compound & case & theory & remark & Mo 3d5/2 core-level binding energy relative to E$_{F}$ (calibrated against one experimental peak) [eV] & E$_{B}$(Mo 3d5/2) − E$_{B}$(substrate Mo 3d5/2) [eV] \\
\hline
pristine molybdenum (110) substrate & surface Mo atom (bonded to 10 Mo, and to Cl and Si of the adsorbate; 0.1 Å above the adsorbate-free surface's top heavy atom) beside the adsorbed product of the step SiCl4 → SiCl3* + Cl*, θ = 0.89 nm⁻² & RPBE ΔSCF on r²SCAN+rVV10 geometries & its lab check passed, but had no case like this; the product may have lower forms & 227.83 & -0.07 \\